According to DFT (PBEsol), the band of the O-H stretch of hydrogen-bonded OH bonded to Si (the lower in wavenumber of 2 such; one mode per cell) at the reacting site after the step Si-O-H* + HfCl4 → Si-O-HfCl3* + HCl (earlier: SiCl4 binds at O-H and loses Cl as HCl, then H2O replaces the grafted group's Cl with OH, releasing HCl (three times)) on α-cristobalite SiO2(101) surface with 4.9 single silanol groups per nm² (1.6 nm² supercell) (remark: the product may have lower forms) has a mean length of the stretching bonds of 1.009 Å.
According to rev-vdW-DF2, the band of the Zn-C stretch of CH2 bonded to C and Zn (one mode per cell) at the reacting site after the step ZnEt2 → ZnEt* + Et* on pristine Ru(0001) slab (1.0 nm² supercell) (remark: the product may have lower forms) has a mean length of the stretching bonds of 1.975 Å.
According to DFT (PBEsol), the band of the N-H stretch of weakly hydrogen-bonded NH2 bonded to Si (one mode per cell) at the reacting site after the step N-H* + HfI4 → N-HfI3* + HI on β-Si3N4(0001) (NH2: 6.0 nm⁻², NH: 6.0 nm⁻²) (1.5 nm² supercell) (remark: the product may have lower forms) has a mean length of the stretching bonds of 1.028 Å.